Q: What does r2SCAN give for an In atom (bonded to 6 O; 3.58 Å from the defect) at an O vacancy holding one H (charge -1; as H on metal; the missing O was bonded to 3 In and 1 Ga; nearest metals Ga at 1.7 Å, In at 1.9 Å, In at 2.4 Å, In at 2.5 Å and In at 3.6 Å) in indium gallium oxide (amorphous, 3 In per 1 Ga) (remark: such values missed their lab check, which had only other elements; a learned potential made the glass; it may ionize in a larger cell; metals trap two of the electrons, and in HSE06 such forms are almost never as stable as charge +1)?
A: The quadrupole coupling C_Q of ¹¹⁵In is -146 MHz and the field-gradient asymmetry η is 0.72.

Task: estimate the harmonic transition-state theory on optB88-vdW//rev-vdW-DF2 result for the reaction SiCl3* → SiCl2* + Cl* on Ru/Si-terminated CsCl-type RuSi(110) precovered with 14.4 Si per nm² (0.97 nm² cell) (remark: the same calculation in rev-vdW-DF2 missed its lab check on clean surfaces' barriers).
Answer: log10 of the forward rate constant in s⁻¹ (200 °C) 5.3, log10 of the forward rate constant in s⁻¹ (300 °C) 6.6 and log10 of the forward rate constant in s⁻¹ (400 °C) 7.4

Task: estimate the LC-ωPBE-D3(BJ)/SMD//B3LYP-D4 result for the aqueous cleavage of the Ge-Si bond of GeHF2-SiH3 (a cluster model of SiGe) by HF (3 further explicit waters, etchant at 1 mol/L, direct path with no adduct) (remark: this method missed its lab check).
Answer: Gibbs energy of the product complex relative to the separated reactants (25 °C) 6.9 kJ/mol

Q: What does HSE06 (partly with r²SCAN force constants) + T-matrix and Boltzmann transport give for an interstitial O atom in hexagonal InN (1×10²⁰ defects per cm³ in the +1 charge state, 1 unpaired spin each, without phonon-carrier scattering, isotropic average) (remark: the same calculation in r2SCAN missed its lab check on dopants that give free carriers; the defect's scattering is probably a little low; leaves out scattering by the defect's spin or reorientation; from a small supercell, whose images affect the defect strongly; rough, as an atom is too loosely held to be harmonic)?
A: The reduction of the lattice thermal conductivity at 300 K is 50 % and the added thermal resistivity at 300 K is 7.7 m K/kW.